Task: estimate the ωB97X-D3(BJ) result for the protolytic elimination of HCl from SnH2Cl2 + H2 to form SnH3Cl in the gas phase.
Answer: Sn-H distance (new bond, first product) 1.70 Å, Mayer bond order of the first product's new tin–hydrogen bond 0.94, first product's Hirshfeld charge on tin 0.45 e, newly formed H–Cl bond distance in product 2 1.28 Å and MBO(H–Cl) for the new bond in the second product 0.99